Computed values

trigonal ZnSiN2 (space group P3m1), (0001) plane strained biaxially by +0.75% by PBE0@PBE => computed energy gap 2.70 eV
Hf2ZrTiO8 (space group Pmm2) by GGA-PBEsol => computed energy gap 2.71 eV
tetragonal Mg4SeTe3 (space group P-4m2), (100) plane strained biaxially by +0.75% by TPSS => computed energy gap 2.30 eV
tetragonal NbTi4N5 (space group I4/m), +3% equibiaxial strain in (001), other strain components zero by GGA-PBE => computed energy gap 0.00 eV